Calculated properties

According to r2SCAN on HSE06 geometries, a Co atom occupying a Ti lattice site (Co_Ti) in antiferrodistortive TiSrO₃ (charge -1, spin 2, about C1 symmetry, nucleus: Co with 6 O at 1.85 to 2.03 Å, part of the defect and with the most spin) (remark: not checked against measurements; the ground state is unsure; some of the distortion may be the host's own) has a ⁵⁹Co NQCC of 145 MHz.

According to PBEsol on HSE06 geometries, a Co substitutional (Co_C) in C (Fd3̄m) (charge -1, spin 1, about C3v symmetry, nucleus: Co with 4 C at 1.76 Å, part of the defect and with the most spin) (remark: not checked against measurements) has a ⁵⁹Co NQCC of 185 MHz.

According to DD-PBE0 on HSE06 geometries, the Zn-Co pair (Zn_Si–Coᵢ) in c-Si (charge 0, spin 1/2, about Cs symmetry, nucleus: Co with 1 Zn at 2.40 Å and 9 Si at 2.46 to 2.84 Å, part of the defect and with the most spin) (remark: not checked against measurements; the ground state is unsure; may be spin-contaminated) has a ⁵⁹Co NQCC of 18.4 MHz.

At the DFT-HSE06 level, a Co atom occupying a Hf lattice site (Co_Hf) in ordered Hf₀.₅Zr₀.₅O₂ (Pc) (polar orthorhombic phase, Hf and Zr in alternate (001) planes, charge 0, spin 5/2, about C1 symmetry, nucleus: Co with 6 O at 1.96 to 2.09 Å, part of the defect and with the most spin) (remark: not checked against measurements; a lower, rearranged state exists) shows a ⁵⁹Co NQCC of 199 MHz and an EFG asymmetry (V_xx − V_yy)/V_zz of 0.27.